Calculated properties

Calculations on SrMgSn2O6 (space group R3) with DFT (r2SCAN) yield a volumetric mass density of 5.82 g/cm3, an energy relative to the most stable decomposition products of 61 meV/atom and a cohesive energy of 5.05 eV/atom.
With r2SCAN+D4, we obtain for LiCuWSe4 (space group I222) a volumetric mass density of 5.26 g/cm3 and an energy relative to the most stable decomposition products of 59 meV/atom.
In the lab, AlOCl (Pmmn) shows a density of 2.6 g/cm³ (powder, X-ray density, X-ray diffraction). With r2SCAN+rVV10, we obtain for AlOCl (space group Pca21) a volumetric mass density of 2.37 g/cm3, an energy relative to the most stable decomposition products of 39 meV/atom and a cohesive energy of 5.29 eV/atom.
Calculations on PSCl (space group Ama2) with r2SCAN+D4 yield a volumetric mass density of 1.98 g/cm3 and an energy relative to the most stable decomposition products of 42 meV/atom.
With r2SCAN+rVV10, we obtain for SrMg2N2 (space group P63/mmc) a volumetric mass density of 3.85 g/cm3, an energy relative to the most stable decomposition products of 21 meV/atom and a cohesive energy of 3.94 eV/atom.
With DFT (r2SCAN), we obtain for Li2Sr2MgTl5 (space group P4/mbm) a volumetric mass density of 7.88 g/cm3, an energy relative to the most stable decomposition products of 54 meV/atom, a cohesive energy of 2.20 eV/atom and an electronic density of states at the Fermi level N(EF) of 0.36 per eV per atom.
With vdW-DF-cx, we obtain for SrSn2As2 (space group R-3m) a volumetric mass density of 5.77 g/cm3 and an electronic density of states at the Fermi level N(EF) of 0.03 per eV per atom.
Calculations on Zr3Ta2C5 (space group R-3m) with DFT (r2SCAN) yield a volumetric mass density of 9.47 g/cm3, an energy relative to the most stable decomposition products of 6 meV/atom, a cohesive energy of 8.02 eV/atom and an electronic density of states at the Fermi level N(EF) of 0.24 per eV per atom.
When MoSe2 (2H, P63/mmc) is measured, the density is 6.9 g/cm³. When MoSe2 (P63/mmc) is measured, the cohesive energy is 4.55 eV per atom (heats of formation). Calculations on MoSe2 (space group P31m) with r2SCAN+rVV10 yield a volumetric mass density of 6.68 g/cm3, an energy relative to the most stable decomposition products of 152 meV/atom and a cohesive energy of 4.41 eV/atom.
With DFT (r2SCAN), we obtain for NaTlS (space group R-3m) a volumetric mass density of 5.28 g/cm3, an energy relative to the most stable decomposition products of 14 meV/atom and a cohesive energy of 2.88 eV/atom.
With DFT (r2SCAN), we obtain for CsDy2Cu3S5 (space group Cmcm) a volumetric mass density of 5.78 g/cm3 and an energy relative to the most stable decomposition products of -5 meV/atom.
Calculations on beta-BaZrF6 with DFT (r2SCAN) yield a volumetric mass density of 4.74 g/cm3, an energy relative to the most stable decomposition products of 9 meV/atom and a cohesive energy of 5.79 eV/atom.
With r2SCAN+rVV10, we obtain for Li2ZnI4 (space group I-42m) a volumetric mass density of 4.07 g/cm3, an energy relative to the most stable decomposition products of 7 meV/atom and a cohesive energy of 2.60 eV/atom.
Calculations on HoTl2In4 (space group Cmmm) with DFT (r2SCAN) yield a volumetric mass density of 9.25 g/cm3, an energy relative to the most stable decomposition products of 24 meV/atom and an electronic density of states at the Fermi level N(EF) of 0.41 per eV per atom.
When GeI2 (P-3m1) is measured, the cohesive energy is 2.31 eV per atom (heats of formation). Calculations on GeI2 (space group P63mc) with r2SCAN+rVV10 yield a volumetric mass density of 5.08 g/cm3, an energy relative to the most stable decomposition products of -42 meV/atom and a cohesive energy of 2.63 eV/atom.
Calculations on CsLuF4 (space group Cmcm) with DFT (r2SCAN) yield a volumetric mass density of 5.11 g/cm3, an energy relative to the most stable decomposition products of 13 meV/atom and a cohesive energy of 5.34 eV/atom.